At the r²SCAN level, CuGaLaZn<sub>2</sub> (Imm2) shows an average volume of lanthanum atoms by Bader partitioning of 22.5 Å^3, an average volume of copper atoms by Bader partitioning of 17.5 Å^3, an average volume of zinc atoms by Bader partitioning of 17.7 Å^3 and an average volume of gallium atoms by Bader partitioning of 19.1 Å^3.